Calculated properties

Q: What does G0W0 from r2SCAN give for Y2CuFeO5 [Pmn21] (start: r²SCAN)?
A: The band gap by G0W0 from r2SCAN is 2.19 eV, the least direct gap within one spin by G0W0 from r2SCAN is 2.21 eV, the splitting of the conduction edge between the spins by G0W0 from r2SCAN is 0.00 eV and the splitting of the valence edge between the spins by G0W0 from r2SCAN is 0.00 eV.